compound; symmetry; system; theory; result
VPt₆Sn; #123; -; r2SCAN; "elastic constant (C11) 322 GPa; elastic constant (C12) 194 GPa; elastic constant (C13) 191 GPa; elastic constant (C33) 310 GPa; elastic constant (C44) 83.3 GPa; elastic constant (C66) 99.6 GPa"
PrPmV₂O₈; #119; -; r2SCAN; energy of formation -3.25 eV/atom
SnBiAs₂; #166; -; r²SCAN+rVV10; "unscreened plasma energy of free electrons 7.55 eV; least unscreened plasma energy over polarisations 7.35 eV; lowest plasmon 16.39 eV; plasmonic quality −ε1/ε2 at 633 nm 1.2; sunlight absorbed by an opaque piece 18 %; daylight through a 10 nm film 9 %"
SrRuZnGa₂; #123; -; r2SCAN; "width of hyperbolic range 0.00 eV; mean interband ε2 from 800 to 2500 nm 2.1"
tetragonal LaC₂; #139; -; r2SCAN; "plasma frequency 5.62 eV; rms Fermi velocity 7.92 ×10⁵ m/s; resistivity times mean free path 12.9 ×10⁻¹⁶ Ω m²; lowest plasma frequency 5.25 eV; highest plasma frequency 6.31 eV; resistivity times mean free path along best axis 10.4 ×10⁻¹⁶ Ω m²"
Pb5Sn3Br16; Cm; 119Sn Mössbauer spectrum; r²SCAN+rVV10; mean isomer shift against CaSnO3 or SnO2 4.25 mm/s
CH₂N₅Rb; #62; -; r²SCAN+rVV10; "energy above hull 85 meV/atom; cohesive energy 4.35 eV/atom; density 2.57 g/cm³"
Ca₂CdNpO₆; #146; -; r²SCAN+U; "mean Bader charge (Ca) 1.60 e; mean Bader charge (Cd) 1.34 e; mean Bader charge (Np) 2.77 e; mean Bader charge (O) -1.22 e"
C12H10Br2FeN2O6; P21/c; -; r²SCAN+rVV10; net moment 0.12 μB/atom
La₄PtPS₂; #10; -; r²SCAN+rVV10; "permittivity at 633 nm (ε1) 2.6; permittivity at 633 nm (ε2) 3.4"
CeGdSe3; Pnma; 155Gd Mössbauer spectrum; r²SCAN+rVV10; "isomer shift against a source in SmPd3 (Gd) 0.56 mm/s; quadrupole coupling (Gd) -2.48 mm/s; field gradient Vzz (Gd) -5.63 ×10²¹ V/m²; field gradient's asymmetry (Gd) 0.46"
Sr₃MnN₃; #63; -; r2SCAN; "bulk over shear modulus 1.88; longitudinal sound speed 5.27 km/s; transverse sound speed 2.94 km/s; mean sound speed 3.28 km/s; Debye temperature 373 K; minimum lattice thermal conductivity 0.91 W/(m K)"